With DFT-r2SCAN, we obtain for Cr4B [Cmcm] an energy of formation of -0.13 eV/atom.